Computed values

Compound, System, Functional, Remark, Result
bare α-Al2O3(0001), "ordered monolayer of the sulfonic acid C4H10O3S (R-SO3H → RSO3* + H*, R = butyl, H* on a surface anion), 5.11 molecules per nm², 1 per cell", r2SCAN+rVV10 on rev-vdW-DF2 geometries, this kind of calculation missed its lab check; such changes were mostly too negative, Φ_coated − Φ_uncoated (step in E_vac at zero band bending) -1.99 eV
bare Cu(100) substrate, "ordered monolayer of the carboxylic acid C12H24O2 (R-COOH → RCOO* + ½ H2, R = undecyl), Γ = 3.94 molecules nm⁻², 1/cell", optB88-vdW on rev-vdW-DF2 geometries, this kind of calculation missed its lab check; such changes were mostly too negative; noisy by about 0.05 eV, ΔΦ -0.81 eV
bare monoclinic HfO2(001) substrate, "ordered monolayer of the thiol C12H26S (R-SH → RS* + H*, R = dodecyl, H* on a surface anion), Γ = 2.53 molecules nm⁻², 2/cell", optB88-vdW on rev-vdW-DF2 geometries, this kind of calculation missed its lab check; such changes were mostly too negative; includes a rearrangement of the surface, Φ_coated − Φ_uncoated (step in E_vac at zero band bending) -0.75 eV
bare Mo(110) substrate, "ordered monolayer of the thiol C11H24S (R-SH → RS* + ½ H2, R = undecyl), Γ = 4.77 molecules nm⁻², 1/cell", BEEF-vdW on rev-vdW-DF2 geometries, this kind of calculation missed its lab check; such changes were mostly too negative, ΔΦ -1.96 eV